Task: estimate the r²SCAN+U result for Y2W2O7 (space group I41/a) (remark: without LO-TO splitting).
Answer: highest zone-center phonon 763 cm⁻¹

Q: What does B3LYP give for MgBeSn2P4 (space group I-4) (remark: without LO-TO splitting)?
A: The highest zone-center phonon is 497 cm⁻¹.

Q: What does r2SCAN meta-GGA give for La2Fe2S5 (space group Cmc21) (remark: without LO-TO splitting)?
A: The highest zone-center phonon is 340 cm⁻¹.

Task: estimate the r²SCAN+U result for Ba8V7O22 (space group R-3m) (remark: without LO-TO splitting).
Answer: highest zone-center phonon 930 cm⁻¹

Task: estimate the HSE06 hybrid DFT result for Bi2(SO4)3 (space group C2/c) (remark: without LO-TO splitting).
Answer: highest zone-center phonon 1236 cm⁻¹

Task: estimate the r²SCANh result for BaZn2O3 (space group Cmc21) (remark: without LO-TO splitting).
Answer: highest zone-center phonon 592 cm⁻¹

Task: estimate the HSEsol result for ordered Ba0.5Sr0.5O (space group R-3m) (remark: without LO-TO splitting).
Answer: highest zone-center phonon 424 cm⁻¹

Task: estimate the r2SCAN meta-GGA result for ordered Mg0.25Zn0.75O (space group Cm) (remark: without LO-TO splitting).
Answer: highest zone-center phonon 550 cm⁻¹

Q: What does r2SCAN meta-GGA give for Cu3ScS3 (space group R-3) (remark: without LO-TO splitting)?
A: The highest zone-center phonon is 334 cm⁻¹.

Q: What does r²SCAN+rVV10 give for PbPr2Se4 (space group I-42d) (remark: without LO-TO splitting)?
A: The highest zone-center phonon is 177 cm⁻¹.

Task: estimate the PBE0 result for Sr2Hf3O8 (space group C2/m) (remark: without LO-TO splitting).
Answer: highest zone-center phonon 667 cm⁻¹

Q: What does r²SCAN0 give for ordered Sr0.2Ca0.8O (space group C2/m) (remark: without LO-TO splitting)?
A: The highest zone-center phonon is 493 cm⁻¹.